DFT results

According to r2SCAN, a single O2 molecule in an interstitial position in amorphous 1:1 In-Zn oxide (at a site beside a void where it rests at charge 0 as a triplet O2 molecule, with O bonded to no metal, and O bonded to In at 2.41 Å, In at 2.62 Å, Fermi level at the conduction band minimum, against O2 gas) (remark: a learned potential made the glass; not checked against measurements, and a related check on crystals missed; without dispersion; one site in one model) has a formation energy (charge 0) of 0.81 eV and a formation energy (charge -1) of 0.27 eV. According to DD-PBE0, a-InGaZnO4:O_i (at a site where it rests at charge 0 as a peroxide ion, with O bonded to Ga at 2.05 Å, and O bonded to In at 2.15 Å, In at 2.21 Å, In at 2.65 Å, Fermi level at the conduction band minimum, against ½O2) (remark: a learned potential made the glass; not checked against measurements, and a related check on crystals missed; one site in one model; includes a lasting rearrangement of the glass) has a formation energy (charge -2) of -1.37 eV. At the HSE06 level, interstitial Cu near the interface of amorphous SiO2 on amorphous InGaZnO4 (0.2 Å into the amorphous InGaZnO4 from interface 2, bonded to 4 O at charge +3, bonded to 2 O at charge +1, Fermi level at the VBM of amorphous InGaZnO4, against fcc Cu) (remark: one site in one model; not converged with the cell's size; a hybrid's energy for a metal is a doubtful reference; not checked against measurements) shows a formation energy (charge +3) of -3.77 eV and a formation energy (charge +2) of -4.07 eV. At the rev-vdW-DF2 level, C2H5* on Ir(111) bearing 2.5 pre-adsorbed N,N′-dimethylacetamidinate (Me-amd) ligands per nm² (1.61 nm² cell, Me-amd: N,N'-dimethylacetamidinate) (remark: this method missed its lab check on clean surfaces) shows a formation energy (against CH4(g) and H2(g)) of 0.82 eV. According to HSE06, interstitial Zn near the interface of amorphous Al2O3 on amorphous InGa3Zn2O8 (5.8 Å into the amorphous InGa3Zn2O8 from interface 1, bonded to 3 O at charge +2, Fermi level at the VBM of amorphous InGa3Zn2O8, against hcp Zn) (remark: one site in one model; a hybrid's energy for a metal is a doubtful reference; not checked against measurements) has a formation energy (charge +2) of -5.21 eV. At the HSE06 level, interstitial O near the interface of SiO2 on the polar faces of GaN (0.1 Å into the GaN from interface 1, the Ga face, (0001), of GaN against SiO2, bonded to 2 Si at charge 0, bonded to 2 Ga at charge -2, Fermi level at the VBM of GaN, against O2 molecules) (remark: one site in one model; not checked against measurements) shows a formation energy (charge -1) of 2.25 eV and a formation energy (charge -2) of 4.43 eV. According to HISS, a Si vacancy near the interface between SiO2 and relaxed Si0.5Ge0.5(001) (4.9 Å deep on the Si0.5Ge0.5 side of interface 2, 2 Ge + 2 Si nearest neighbours, EF = E_VBM(Si0.5Ge0.5), referenced to elemental Si) (remark: one site in one model; the defect moves or rebonds away from this site; its rebonding leaves an atom further out short of a bond; not checked against measurements) has a formation energy (charge -2) of 4.10 eV. At the optB88-vdW//rev-vdW-DF2 level, H adatom on the Si-terminated (011) facet of IrSi, with lattice parameters b < a < c and 2.5 CH2CHCH2 per nm² preadsorbed (cell cross-section 1.57 nm^2) (remark: the same calculation in rev-vdW-DF2 missed its lab check on clean surfaces) shows a formation energy (against H2(g)) of -0.55 eV and a change in adsorption energy from the clean surface (positive if weaker) of -0.26 eV. At the r2SCAN level, interstitial F in amorphous In-Ga-Zn oxide (In:Ga:Zn = 1:2:1) (at a site where it rests at charge -1 as a fluoride ion, with F bonded to Zn at 1.97 Å, Ga at 1.99 Å, Zn at 2.10 Å, Fermi level at the conduction band minimum, against ½F2) (remark: a learned potential made the glass; not checked against measurements; one site in one model) shows a formation energy (charge -1) of -3.19 eV. According to rev-vdW-DF2, AlH2 on the Al-terminated (100) surface of NiAl (remark: this method missed its lab check) has a formation energy (against Al(s) and H2(g)) of -0.99 eV. At the HSE06 level, interstitial H near the interface of Si3N4 on Si(001) (1.5 Å into the amorphous Si3N4 from interface 2, bonded to 1 N at charge +1, bonded to 1 Si at charge -1, Fermi level at the VBM of Si, against H2 molecules) (remark: one site in one model; the H stays a proton, with its electrons on the stack's own atoms; not checked against measurements) shows a formation energy (charge 0) of 0.78 eV. According to rev-vdW-DF2, Al(C2H5)I adsorbed on Al/Cu-terminated η2-CuAl(001) (axes b < c < a) (remark: this method missed its lab check) has a formation energy (against Al(s), CH4(g), HI(g) and H2(g)) of -0.86 eV.